First-principles data

Q: What does DFT-HSE06 give for Mg6Se5S (space group P-62m) (remark: doubtful: it includes the strain energy of another functional's geometry)?
A: The mixing energy relative to MgSe and MgS in the P63/mmc structure is 6.219 meV per atom.